DFT results

formula; case; theory; remark; energy of the final state relative to the neutral dangling bond alone, H2 in the gas and an electron at the conduction edge of Si [eV]
a Si dangling bond (backed by three Si) near the interface of SiO2 on Si(001) (model 3); 0.8 Å into the Si from interface 2, total charge -1, reaction: Si-H + H in a bond of the channel → bare Si + H2; HISS; "one path at one site in one model; the bonds that change differ from those named; the products have a lower arrangement; the same calculation in HSE06 missed its lab check"; 0.57